First-principles data

DFT (LDA) run on Zr₂TiSe₆ (space group P3̄1m, No. 162) (remark: doubtful: it includes the strain energy of another functional's geometry) finished: formation energy = -1.29 eV/atom
DFT (r2SCAN) run on Y₃Au₂Zn₃ (space group Cmcm, No. 63) finished: formation energy = -0.65 eV/atom